Simulation summary

| Crystal | Case | Functional | Remark | Energy of formation of a W self-interstitial [eV] |
|---|---|---|---|---|
| W self-diffusion along the coincidence interface of W(110) with Al-terminated α-Al2O3(0001) | commensurate 11:4 interface supercell, rotated 7.1°, Al₂O₃ strained 3%/-3.4% | DFT-r2SCAN | this method missed its lab check; an idealized interface; metastable, as the host can rebuild around the defect; the cell's two interfaces act on each other across the thin layer | 0.38 |